We ran SG4 on rhombohedral Hf2Ti3Al2C3 (space group R-3m, rhombohedral) and found that its density of states within about 0.4 eV of the Fermi energy is 0.338 states/eV per atom.